Co2PtCu8 intermetallic (space group C2/m)
functional: EAM (force field)
bulk modulus: 144 GPa

TaCu3 intermetallic (space group Fm-3m)
functional: PET-OMAD-S (machine-learned potential)
elastic modulus C44: 91.13 GPa
νH: 0.407

LuSbO4 (space group P2_1/c)
functional: DD-RSH-CAM
calculated band-gap energy: 5.83 eV

Hf (hafnium metal) (space group R-3m)
functional: DFT-r2SCAN
electronic density of states near the Fermi level (within about 0.2 eV): 0.911 states/eV per atom
average Fermi velocity: 3.965 10⁵ m/s

Li2AgTaSe2S2 (space group Fmm2)
functional: r2SCAN0
calculated min. direct gap: 3.784 eV

Au5In intermetallic (space group P4/mmm)
functional: rMS-RPBEl
cell volume per atom: 18.0 A^3/atom

sodium chromium chloride Na3CrCl6 (space group P-31c)
functional: DFT (LDA)
remark: doubtful: it includes the strain energy of another functional's geometry
ΔHf: -1.72 eV atom⁻¹
measured: formation enthalpy = -415.7 kcal/mol

FeCo4Pd8 intermetallic (space group C2/m), 8 GPa
functional: HISS
magnetic moment: 1.12 μB per atom